Computed values

At the r2SCAN with HSE06 band edges level, N on O's site in Bi2CuSbO6 (P21/c) (site 4e at 0.36 0.05 0.23, in the growth that favours it most) (remark: further charges may be stable) shows an E_form at the VBM (q = 0) of 3.03 eV and an E_form at the VBM (q = -1) of 3.74 eV. At the DFT-r2SCAN level, the (111) surface of Sr2GaSbO6 (Fm-3m) (ending in half a plane of Ga over SrO3) shows an occupied surface-state energy referenced to the valence band top of 0.50 eV and an isotropic surface stress f (tensile positive) of -1.8 N/m.